{"compound": "Mg3NiO4", "space_group": "Pm-3m", "system": "+1.5% uniaxial strain along [110]", "method": "DFT-r2SCAN", "net moment [μB per atom]": 0.0}
{"compound": "Ga2In2NSb3", "space_group": "P3m1", "system": "cell parameters taken from In2Al2NSb3", "method": "DFT-r2SCAN", "mean distance to the nearest neighbour [Å]": 2.486, "mean distance from the Ga site to its 4 nearest neighbours [Å]": 2.627}
{"compound": "LaS2Sc", "space_group": "R-3m", "system": "cell parameters taken from LaYS2", "method": "DFT-HSE06", "theoretical band gap [eV]": 0.0}
{"compound": "1T-hafnium diselenide", "system": "uniaxial [1-100] strain of +1.6%, laterally clamped", "method": "r²SCAN+D3(BJ)", "remark": "without LO-TO splitting", "top optical phonon [cm⁻¹]": 218}
{"compound": "Pt2YZn3", "space_group": "Imm2", "system": "cell parameters taken from YPt2Au3", "method": "DFT-PBEsol", "density of states within about 0.2 eV of the Fermi level [states/eV per atom]": 0.400, "Drude plasma energy (mean over directions) [eV]": 3.902, "resistivity times mean free path, ρλ (mean over directions) [10⁻¹⁶ Ω m²]": 18.11}
{"compound": "Al2Mn3Nb", "space_group": "P4/mmm", "system": "cell parameters taken from HfAl2Mn3", "method": "rMS-RPBEl", "net moment [μB per atom]": 1.4}
{"compound": "Cd3Zr2", "space_group": "P4/nmm", "method": "DFT-HSE06", "volume [Å³ per atom]": 22}
{"compound": "BrCs2I3Pb", "space_group": "Immm", "system": "+1.6% (001) biaxial strain", "method": "SCAN", "theoretical band gap [eV]": 2.1}
{"compound": "AgPdPtZn", "space_group": "I4/mmm", "method": "SevenNet-0 (machine-learned potential)", "bulk modulus [GPa]": 155}
{"compound": "RhNiZn2", "space_group": "P4/mmm", "method": "DFT-r2SCAN", "remark": "without LO-TO splitting", "top optical phonon [cm⁻¹]": 276}
{"compound": "Mg2LaHgP3", "space_group": "P63/mmc", "method": "PET-MAD-S 1.6 (machine-learned potential)", "lowest optical phonon at the zone centre (negative if imaginary) [cm⁻¹]": 13.87}
{"compound": "TiCuAl2", "space_group": "R3m", "method": "DFT-r2SCAN", "remark": "doubtful", "mean Fermi velocity [10⁵ m/s]": 3.944}